DFT results

Compound, Symmetry, System, Theory, Remark, Result, measured
orthorhombic Bi1 Cu1 O2, Pnma, -, MACE-MPA-0 (machine-learned potential), -, lowest optical phonon at the zone centre (negative if imaginary) 16.01 cm⁻¹, -
MnSe, P63/mmc, at 4 GPa, GGA-PBEsol, not the ground state, lowest optical phonon at the zone centre (negative if imaginary) 154.0 cm⁻¹, -
cubic Cd1 Li1 Pt1 Sn1, F-43m, -, LDA, -, lowest optical phonon at the zone centre (negative if imaginary) 120.2 cm⁻¹, -
alpha-lithium aluminium oxide, -, -0.5% biaxial strain in the (11-20) plane, LDA, -, lowest optical phonon at the zone centre (negative if imaginary) 271.7 cm⁻¹; mean electronic relative permittivity 3.084; long-wavelength refractive index (mean over directions) 1.756, "unstrained LiAlO2 (phase not stated): refractive index = 1.6038 (at 589 nm, least principal value)"
KSbO2S, P4mm, -, PET-OMat-S (machine-learned potential), -, lowest optical phonon at the zone centre (negative if imaginary) 96.45 cm⁻¹, -
rhombohedral Na1 S2 Yb1, R-3m, -, GGA-PBE, -, lowest optical phonon at the zone centre (negative if imaginary) 115.4 cm⁻¹; mean electronic relative permittivity 5.122; long-wavelength refractive index (mean over directions) 2.263; birefringence (extraordinary less ordinary index) -0.298, -
trigonal S2 Se1 Sn3, P-3m1, -, r²SCAN, -, lowest optical phonon at the zone centre (negative if imaginary) -63.27 cm⁻¹, -
indium monophosphide, -, -2% biaxial strain in the (001) plane, PET-OMat-S+D3(BJ) (machine-learned potential), -, lowest optical phonon at the zone centre (negative if imaginary) 300.2 cm⁻¹, -
trigonal titanium(IV) oxide, P3221, +0.8% biaxial strain in the (0001) plane, Buckingham (force field), -, lowest optical phonon at the zone centre (negative if imaginary) 58.32 cm⁻¹, -
MgGeN2, R3m, -1.6% biaxial strain in the (0001) plane, GGA-PBEsol, -, lowest optical phonon at the zone centre (negative if imaginary) 143.7 cm⁻¹, -
GeSSe, -, sheet, GGA-PBE, -, lowest optical phonon at the zone centre (negative if imaginary) 126.5 cm⁻¹, -
cassiterite (tin(IV) oxide), -, -1.5% uniaxial strain along [100], SevenNet-l3i5 (machine-learned potential), -, lowest optical phonon at the zone centre (negative if imaginary) 110.3 cm⁻¹, -
TaSbO5, I4mm, -, PET-OMAD-S (machine-learned potential), -, lowest optical phonon at the zone centre (negative if imaginary) -141.5 cm⁻¹, -
trigonal Al3 As2 Sb1, P3m1, -3% biaxial strain in the (0001) plane, GGA-PBE, -, lowest optical phonon at the zone centre (negative if imaginary) 50.87 cm⁻¹, -
β-gallium monosulfide, P63/mmc, +3% biaxial strain in the (0001) plane, PET-MAD-S 1.6+D3(BJ) (machine-learned potential), -, lowest optical phonon at the zone centre (negative if imaginary) 25.70 cm⁻¹, -
hexagonal Al1 Cu1, P-6m2, -2.25% uniaxial strain along [0001], r²SCAN, -, lowest optical phonon at the zone centre (negative if imaginary) 194.8 cm⁻¹, -